{"formula": "SiO2 on Si(001)", "case": "added As atom (bonded to 3 O at 1.75 to 1.80 Å; 3.0 Å into the amorphous SiO2 from the interface) at a Si dangling bond (backed by three O) with As in place of the Si (charge 0; 3.0 Å into the amorphous SiO2 from the interface) in a stack", "xc": "HSE06 ΔSCF", "remark": "atoms' shifts narrowly missed their lab check; one small model of the interface", "difference of the As 3d binding energy from that of gaseous AsH3 (the solid's counted from the valence band maximum of Si, and the gas's from the vacuum level) [eV]": -4.39}